- K2NiTe2 [C2/m]: HSE12 theoretical band gap E_g 1.55 eV
- RuAl2 [Fddd], Te substituting for Ru, 1 in 8: SevenNet-0 (machine-learned potential) substitution energy E_sub 3.43 eV
- barium gold gallium germanide (Ba2Au3Ga4Ge) [P-4m2], V_Au^0 (4-fold site), 30-atom supercell: HSE06 hybrid DFT D(E) averaged from about 0.4 eV below to about 0.4 eV above E_F 0.394 states/eV per atom
- Ni-Au-Zn compound Ni3Au2Zn3 [P-4m2]: r2SCAN meta-GGA ΔH_f -0.13 eV atom⁻¹